Simulation summary

Q: What does HSE06 on r2SCAN geometries give for a Ga atom (neighbours O at 1.82, 1.84 and 1.87 Å; H at 1.61 Å; nearest metal Ga at 3.04 Å; 1.61 Å from the defect) at an O vacancy holding two H (charge 0; as two H on metals; the missing O was bonded to 2 In and 1 Ga; nearest metals Ga at 1.8 Å, In at 2.3 Å, In at 2.4 Å, Ga at 3.2 Å and Ga at 3.4 Å) in low-density amorphous InGaZnO4 (5.24 g/cm³) (remark: such values missed their lab check; a learned potential made the glass)?
A: The nuclear quadrupole coupling constant C_Q of ⁷¹Ga is 12.7 MHz and the EFG asymmetry parameter η is 0.26.